r²SCAN gives Ca2Fe3Si4 in Cmcm, orthorhombic a ΔE_f of -0.36 eV/atom.

r²SCAN+rVV10 gives NbCuSiSb in P1 a ΔE_f of -0.33 eV/atom.

r²SCAN+rVV10 gives InTaS4 in P2/c, monoclinic a ΔE_f of -0.87 eV/atom.

revTPSS gives Fe4Ga3Ge in Im-3m, cubic a ΔE_f of -0.13 eV/atom.

r²SCAN+rVV10 predicts that RuWO6 in P2, monoclinic has a ΔE_f of -1.60 eV/atom.

r²SCAN predicts that Al2HfN3 in P63/mmc, hexagonal has a ΔE_f of -1.49 eV/atom.

r²SCAN+rVV10 gives FePdSnGeS4 in P21/c, monoclinic a ΔE_f of -0.47 eV/atom.

r²SCAN+rVV10 predicts that BiSc2F3 in P4/nmm, tetragonal has a ΔE_f of -2.85 eV/atom.

r²SCAN predicts that YC3N5 in P21/c, monoclinic has a ΔE_f of -0.55 eV/atom.

r²SCAN predicts that CrTh4O8 in P-4 has a ΔE_f of -3.76 eV/atom.

r²SCAN+rVV10 gives ScAs3Se6 in Pmn21 a ΔE_f of -0.56 eV/atom.

r²SCAN predicts that Ba2Sc2Te5 in Immm, orthorhombic has a ΔE_f of -1.73 eV/atom.

r²SCAN+rVV10 gives CrPoI in P21/m a ΔE_f of -0.42 eV/atom.

r²SCAN+rVV10 gives Mg5CrAs4 in P-3m1, trigonal a ΔE_f of -0.65 eV/atom.

r²SCAN predicts that BeAl2SiN4 in I-42m has a ΔE_f of -1.47 eV/atom.

r²SCAN+rVV10 gives Cs2MnTe2 in Ibam, orthorhombic a ΔE_f of -1.12 eV/atom.

r²SCAN+U+rVV10 gives MnWO4(SeO3) in P-3, trigonal a ΔE_f of -1.62 eV/atom.

r²SCAN+rVV10 predicts that ZrTaVO7 in P2/c has a ΔE_f of -3.07 eV/atom.

r²SCAN+rVV10 predicts that La2Mg2Te5 in Pmc21 has a ΔE_f of -1.47 eV/atom.

HSE predicts that NaBC2O6 in I-42d has a ΔE_f of -1.72 eV/atom.

r²SCAN+rVV10 gives LaMnAsTe in I-4m2, tetragonal a ΔE_f of -1.25 eV/atom.

r²SCAN predicts that TiCu3Au2 in P-62m has a ΔE_f of -0.14 eV/atom.

r²SCAN predicts that CdCoCr4S8 in F-43m has a ΔE_f of -0.97 eV/atom.

r²SCAN gives SrZn2AsP in P2/m, monoclinic a ΔE_f of -0.82 eV/atom.